At the r2SCAN level, Cs2CoSeSF (P3m1, No. 156) shows an energy of mixing from Cs2CoS2F and Cs2CoSe2F in the P-3m1 structure of 2.608 meV/atom.